Computed values

crystal & space group & functional & mass per unit volume [g cm⁻³] & energy above the lowest-energy combination of other phases [meV atom⁻¹] & E_coh [eV per atom] \\
\hline
monoclinic KAlTe2 & C2/c & r2SCAN+rVV10 & 3.80 & 10 & 3.36 \\